DFT results

| Formula | Space group | System | Functional | Remark | Result |
|---|---|---|---|---|---|
| OH-terminated m-HfO2(-111) (terminal OH: 2.3 nm⁻², bridging OH: 2.3 nm⁻²) | - | surface Hf atom (bonded to 6 O, and to O of the adsorbate; 1.6 Å below the adsorbate-free surface's top heavy atom) beside the adsorbed product of the step O-H* + O-Hf(OH)3* → (O)2Hf(OH)2* + H2O (earlier: HfCl4 binds at O-H and loses Cl as HCl, then H2O replaces the grafted group's Cl with OH, releasing HCl (three times)), coverage 0.76 per nm² | r2SCAN on r2SCAN+rVV10 geometries | the product may have lower forms | atoms-in-molecules (AIM) charge on Hf in the ground state 2.65 e; Bader charge on Hf in the core-hole state, including the charge of the hole 2.79 e |
| regular Si-O bond near the a-La2O3/a-SiO2 interface | - | 2.7 Å into the amorphous SiO2 from interface 1, total charge 0, reaction: Si-O + a free H atom → Si• + H-O | HISS | one path at one site in one model; an end point may not be fully relaxed; may include a change elsewhere in the stack; more than one step, with one saddle converged; the path dips below its end; not checked against measurements | activation energy of the reverse reaction 0.28 eV |
| OsAl | Pm-3m | B migration by the interstitial mechanism | PBEsol + harmonic transition-state theory on rescaled r2SCAN geometries and vibrations | not checked against measurements | log₁₀[D(100 °C)/(m² s⁻¹)] -29.1; log₁₀[D(400 °C)/(m² s⁻¹)] -18.6; log₁₀[D(800 °C)/(m² s⁻¹)] -13.7; apparent activation energy of the diffusion coefficient at 400 °C 1.76 eV; common logarithm of the diffusion frequency factor D₀ in m²/s at 400 °C -5.5 |
| one Cu atom on free-standing graphene with a divacancy whose 4 rim atoms are replaced by O | - | - | rev-vdW-DF2 on r2SCAN+rVV10 geometries | not checked against measurements | barrier to cross the sheet from its landing position 0.64 eV |
| interstitial F atom at the Σ9 (221)[1-10] symmetric tilt boundary of CsCl-structured NiAl | - | one solute atom per 0.74 nm² | PBEsol | not checked against measurements | segregation energy at the most stable site, relative to an interstitial site in bulk NiAl (negative = favourable) -2.24 eV |
| the hcp Ru(0001) / CsCl-type RuAl(110) junction | - | listed from the bottom up, matched at 10:5 surface cells, strained by up to 2.5%, close-packed rows parallel | r2SCAN | an idealized interface | interfacial layer separation between the bottom Ru and the top RuAl 2.23 Å; shortest Ru-Al distance between the lower Ru and the upper RuAl 2.62 Å; shortest Ru-Ru distance (between the lower Ru and the upper RuAl) 2.55 Å |
| excess chlorine atom in a-MoN | - | in one cell, at the highest saddle of the easiest endless path, with nearby atoms Mo 2.24, Mo 2.32, Mo 2.41, Mo 2.43, N 2.44, N 2.47, N 2.56 Å away, without zero-point energy | r2SCAN | not checked against measurements; for H in metallic glasses such barriers are mostly above the measured ones; a learned potential made the glass | permeation activation energy E_P per atom with respect to Cl2 gas 3.25 eV |
| wurtzite AlN co-doped with Zn (8.33% of cation sites) and Ti (8.33% of cation sites) | - | (0001) film at +2% biaxial strain, one quasi-random Al40Zn4Ti4N48 cell | LDA | not checked against measurements | open-circuit longitudinal sound velocity along the c axis 9.32 km s⁻¹ |
| Mo(110)-(2×1)-O (θ = 1/2, 3-fold hollow sites) | - | Hf atom (bonded to 4 O, and to 2 O of the surface) of intact adsorbed Hf(OMe)4, coverage 0.89 per nm² | RPBE ΔSCF on r2SCAN+rVV10 geometries | its lab check passed, but had no case like this; its calibration, in a metal, may not carry over; less sure for a transition metal in a compound | Hf 4f7/2 BE (vs. E_F, one-point calibration to experiment) 16.09 eV |
| gas-phase dissociative electron attachment e⁻ + SiHMeCl → SiHMe + Cl⁻ | - | - | PBE0-D3(BJ)//ωB97X-D3(BJ) | not checked against measurements | thermodynamic threshold (T = 0 K) 0.42 eV |
| the first transition state in the aqueous oxidation of the Si-Si bond of Si(SiH3)2(OH)-SiH3 (a cluster model of silicon) by H2O2 | - | 2 further explicit waters, etchant at 1 mol/L, multistep oxidation; at this point: Si-O forms and 2 H transfers | ωB97M-V/SMD//B3LYP-D4 | - | WBI of the Si–Si bond to the leaving group 0.91; intrinsic atomic orbital (IAO) charge on the Si center 0.69 e; q_IAO(leaving Si) 0.32 e; bond order (Wiberg) of the nascent Si–O bond 0.41 |
| free pair of neutral carbon and aluminum atoms | - | lowest electronic state found, spin-unrestricted | scalar-relativistic r2SCAN | - | mean-square total spin ⟨S²⟩ at a distance of 1.3 Å 1.32; mean-square total spin ⟨S²⟩ at a distance of 1.4 Å 1.38; mean-square total spin ⟨S²⟩ at a distance of 1.5 Å 1.40; mean-square total spin ⟨S²⟩ at a distance of 1.6 Å 3.76 |
| Si0.5Ge0.5(100)-(2×1), with one H on each dimer atom | - | etch step (*Si)2SiH2 + H(g) → (*Si)SiH3 + *Si• (H• breaking the Si-Si back bond; once the site has reacted with 1 H2), at a site with one Si that starts bonded to H at 1.49, H at 1.49, Si at 2.35 and Si at 2.35 Å, whose 2.35 Å bond breaks, 1.22 nm² cell | r2SCAN+rVV10 | this method missed its lab check on barriers; for an etchant aimed at that atom, though a free one may go elsewhere; no saddle was found; one random arrangement of the alloy; semilocal DFT tends to lower or remove radicals' barriers | activation energy relative to the start of the reaction path 0.00 eV |
| amorphous Si3N4 with 4.3 NH2 and 4.3 NH per nm² | - | reaction N-H* + TiBr4 → N-TiBr3* + HBr, 1.16 nm² cell, gas at 10 Pa | transition-state theory on optB88-vdW//r2SCAN+rVV10 | r2SCAN+rVV10 missed its lab check on sticking probabilities; its edge-sharing tetrahedra may be unusually reactive; one patch of a glass that a learned potential made; the saddle may be that of another motion; the slab has a lower form | log10 of the reactive sticking probability at 250 °C 0.0 |
| fcc Ir Σ17 [001](530) symmetric tilt GB | - | - | RPBE | not checked against measurements | work of separation into two free surfaces 3.75 J/m² |
| low-density a-InGaZnO4 model with ρ = 4.75 g·cm⁻³ | - | O atom (bonded to 1 In, 1 Ga and 1 Zn; 2.54 Å from the defect) at interstitial H (charge -1; as a hydroxyl; nearest metals Zn at 2.3 Å, Ga at 2.3 Å, In at 2.6 Å, In at 2.8 Å and In at 2.8 Å) | LAK on r2SCAN geometries | such values missed their lab check; a learned potential made the glass; it may ionize in a larger cell; metals trap two of the electrons, and in HSE06 such forms are almost never as stable as charge +1; includes a lasting rearrangement of the glass | C_Q(¹⁷O) 4.60 MHz |
| silicon (001) (clean, 2x1 reconstruction) | - | band of the wag of GeH2 bonded to Ge (one mode per cell) at the reacting site after the step Ge2H6(g) → Ge2H5* + H* (at neighbouring atoms of two dimers in one row (bare Si and bare Si)), 2.4 nm² cell | PBEsol | not checked against measurements; the product may have lower forms; rough, from few k-points | infrared intensity per cell, sum of the two in-plane polarizations 56 km/mol |
| amorphous In-Ga-Zn-O (In:Ga:Zn = 4:2:3) | - | O atom (bonded to 1 In, 1 Ga and 2 Zn; 2.63 Å from the defect) at interstitial H (charge +1; as a hydroxyl; nearest metals Ga at 2.5 Å, In at 2.5 Å, In at 2.6 Å, Ga at 2.7 Å and In at 2.8 Å) | r2SCAN | such values missed their lab check; a learned potential made the glass | C_Q(¹⁷O) 1.48 MHz; electric field gradient asymmetry parameter 0.63 |
| fcc Rh | - | Mo_Rh | PBEsol | this method missed its lab check | ΔE^f (hydrostatic, ΔV/V_0 = -1.5%) 43 meV; ΔE^f (hydrostatic, ΔV/V_0 = +1.5%) -40 meV; change in defect formation energy at -2% biaxial strain in the (111) plane 90 meV; change in defect formation energy at +2% biaxial strain in the (111) plane -75 meV; change in defect formation energy at -1% strain under uniaxial stress along [100] 10 meV; change in defect formation energy at +1% strain under uniaxial stress along [100] -11 meV |
| Ta | Im-3m | vacancy-mediated migration of Ti, on Ta's site, paired with a vacancy of Ta | RPBE on r2SCAN geometries | not checked against measurements | migration barrier in all three dimensions 0.73 eV; highest transition-state energy among the impurity hops, referenced to the ground-state impurity–vacancy complex 0.48 eV; binding energy of the solute–vacancy pair (positive values mean binding) 0.17 eV |
| single Ag adatom on suspended graphene with one C vacancy, biaxially stretched by 2% | - | - | r2SCAN+rVV10 | this method missed its lab check | E_bind at the most favourable binding site, free-atom reference, positive when bound 2.45 eV; energy at the top of the pass-through barrier, relative to the atom far from the sheet -0.06 eV; relative energy of the deepest site (zero: Ag atom in its bulk) 0.71 eV; formation energy of the pass-through transition state, referenced to bulk Ag 3.10 eV; energy of the lowest-energy site referenced to the adatom on the pristine sheet -2.17 eV; energy difference between the penetration transition state and an adatom on the pristine sheet, positive if the transition state is higher 0.22 eV |
| low-k organosilicate glass (SiCOH) with a 1:1 CH3:Si ratio (Si22C22O33H66 supercell) | - | one HCl molecule | rev-vdW-DF2 on r2SCAN+rVV10 geometries | not checked against measurements; the glass is a bond-switching model; in some cells a lower path may be missing, or the top is approximate, as no saddle converged, or one of the path's saddles is unconfirmed, so the barrier may be too low | permeation energy barrier ΔE_perm (top of the easiest pathway through the glass, with the free gas as zero), median value for 5 cells 0.11 eV; energy barrier for diffusion along the easiest path through the glass (highest point minus lowest-energy site, median of 5 supercells) 0.56 eV |
| O incorporated at one Si lattice site in the uppermost plane of the Si-terminated (111) facet of C54 TiSi2 | - | axes a < b < c, O relaxes off the site | BEEF-vdW on rescaled rev-vdW-DF2 geometries | the same calculation in rev-vdW-DF2 missed its lab check on pure metals; the clean surface is partly reconstructed | ΔE for host + H2O(g) → host with O replacing one Si + H2(g) + Si(s) -0.80 eV; energy of segregation from the corresponding site 4.4 Å deep to this site (negative if favorable) -2.68 eV |
| Re(0001) with 3.8×10¹⁴ O/cm² on its terrace | - | etch step *ReO + *O → ReO2(g) (the Re is an adatom, and takes O from the terrace), 1.05 nm² cell | rev-vdW-DF2//r2SCAN+rVV10 | not checked against measurements | ΔE to the adsorbed final state, prior to desorption 0.19 eV; energy change to the adsorbed product in its lowest-energy binding mode found -0.29 eV |